Simulation summary

r²SCAN run on BiAuOS (P2_1) finished: average Bader volume of Bi = 19.3 Å3, average Bader volume of Au = 28.4 Å3, average Bader volume of O = 13.3 Å3, average Bader volume of S = 25.0 Å3
r2SCAN+rVV10 run on Cs3KCdCl6 (R-3c) finished: calculated direct band gap = 4.88 eV
r2SCAN+rVV10 run on C16H15NO8 (P-1) finished: number of electrons in occupied 2p states per N atom = 4.1, centroid of the occupied N 2p PDOS (E_VBM = 0) = -5.62 eV
r2SCAN+U+rVV10 shifted to the HSE06 gap run on Cs2CuMnBr6 (P4/nmm) finished: n∞ = 2.41, ε∞ = 5.81, 589 nm refractive index = 1.38, long-wavelength birefringence = 0.472, birefringence at 589 nm = 0.340, direct absorption onset at α = 1 μm⁻¹ = 1.33 eV
r²SCAN run on LaRu2SnP (P4/nmm) finished: plasma frequency = 3.66 eV, r.m.s. Fermi speed = 3.68 ×10⁵ m/s, ρλ = 14.8 ×10⁻¹⁶ Ω m², ħω_p,min = 2.63 eV, maximum Drude plasma frequency = 4.08 eV, ρλ along the most favorable axis = 12.3 ×10⁻¹⁶ Ω m²
r2SCAN+rVV10 run on C12H30N4O4 (P-1) finished: K0 = 18 GPa
r²SCAN run on Ca7Sn6 (Pnma) finished: atomic volume = 30.7 A^3/atom
r2SCAN+rVV10 run on Fr2LiCmI6 (Fm-3m) finished: Li–I nearest-neighbor distance = 2.94 angstrom, Cm–I nearest-neighbor distance = 3.05 angstrom, Fr–I nearest-neighbor distance = 4.24 angstrom
r²SCAN run on Hf3Ir2Zn (P4/mmm) finished: maximum ρλ over the transport axes = 26.5 ×10⁻¹⁶ Ω m²
r²SCAN run on Zr3CoAl3Sn2 (P-62m) (remark: metallic, and in good metals electrons carry most of the heat) finished: Pugh's ratio B/G = 1.74, P-wave velocity VP = 5.55 km s⁻¹, transverse acoustic velocity = 3.17 km s⁻¹, average sound velocity = 3.52 km s⁻¹, Debye characteristic temperature = 393 K, lower limit of lattice thermal conductivity = 0.93 W/(m·K)
r2SCAN+rVV10 run on Cs2GaNpBr6 (C2/m) finished: magnitude of the Np spin magnetic moment with spin-orbit coupling = 3.62 Bohr magnetons, net μ_spin (SOC) = 3.88 μB per formula unit
r2SCAN + SOC run on NaPbCl3 (Cmcm) finished: spin-orbit-induced spin splitting in the valence band = 0.00 meV, linear spin-splitting coefficient for holes = 0.00 eV Å, spin splitting ΔCB = 0.00 meV, linear spin-splitting coefficient of the conduction band = 0.00 eV Å